DFT results

Crystal & Space group & Case & Functional & Remark & DOS within ~0.2 eV of EF [states/eV per atom] \\
\hline
SrGa2H2(11-20) slab & P-3m1, #164 & 6.7 Å thin film & MS2 & doubtful & 0.483 \\